{"compound": "hexagonal SiSn", "space_group": "P6₃mc, #186", "method": "hybrid DFT (HSE06)", "theoretical E_g^dir [eV]": 0.750}
{"compound": "β-LiAl", "space_group": "Fd-3m", "system": "+3% uniaxial strain along [001]", "method": "PBE+D3(BJ)", "remark": "without LO-TO splitting", "highest Γ-point phonon frequency [1/cm]": 385}
{"compound": "GeO2", "space_group": "P41212", "system": "at 6 GPa", "measured": "GeO2 (phase not stated) at ambient pressure: density = 4.228 g/cm³ (298 K)", "method": "DFT (LDA)", "cell length a [Å]": 4.260, "unit-cell edge length c [Å]": 7.058, "ρ_calc [g/cm^3]": 5.426, "average nearest-neighbor distance [Å]": 1.753}
{"compound": "orthorhombic Hf₃Nb₅C₂N₆", "space_group": "Amm2, #38", "method": "DFT (r2SCAN)", "average volume per atom [Å^3/atom]": 11}
{"compound": "L12 AgAu₃", "space_group": "Pm3̄m, #221", "method": "WC", "lowest optical-branch frequency at the BZ center (negative for an imaginary mode) [1/cm]": 108.8}
{"compound": "trigonal WTi₂ReS₈", "space_group": "P3m1, #156", "method": "PBE+D3(BJ)", "net spin moment [μ_B/atom]": 0.0}
{"compound": "hexagonal GaTaGe₂", "space_group": "P6₃mc, #186", "method": "DFT (r2SCAN)", "remark": "doubtful", "DOS within ~0.2 eV of E_F [states/eV per atom]": 0.254}
{"compound": "cubic LaMnO₃", "system": "at 12 gigapascals", "measured": "LaMnO3 (perovskite, Pnma) at ambient pressure: ordered moment = 3.9 μB (for Mn)", "method": "DFT (r2SCAN)", "DOS within ~0.2 eV of E_F [states/eV per atom]": 0.134, "DOS spin polarization near E_F [%]": 39.17, "largest atomic spin magnetic moment [μB]": 3.659}
{"compound": "monoclinic In₂S₃", "space_group": "Cc, #9", "measured": "In2S3 (β, I41/amd): smallest direct gap = 2.03 eV (300 K, optical)", "method": "WC", "theoretical E_g^dir [eV]": 0.895}
{"compound": "WS₂", "system": "2D form, biaxial in-plane strain ε = +1%", "method": "MACE-MPA-0 (machine-learned potential)", "E_strain [meV per atom]": 2.982, "mean in-plane 2D stress (positive = tensile) [N/m]": 1.589}
{"compound": "SnSi3O8", "space_group": "Immm", "system": "-3% biaxial strain in the (001) plane", "method": "DFT (PBE)", "directional harmonic mean hole mass ⟨1/m_h*⟩⁻¹ [m_0]": 1.415, "E_strain [meV per atom]": 41.40, "⟨σ_∥⟩ (tension positive) [GPa]": -25.16}
{"compound": "orthorhombic Sr₃As₄", "space_group": "Fdd2, #43", "method": "WC", "remark": "doubtful: it includes the strain energy of another functional's geometry", "E_f [eV/atom]": -1.1}